Crystal & Space group & Method & Remark & Formation energy per atom [eV atom⁻¹] \\
\hline
Hf4ZrN5 & I4/mmm & LDA & - & -2.19 \\
In6AlAs7 & I-4m2 & PBE+D4 & doubtful: it includes the strain energy of another functional's geometry & -0.20 \\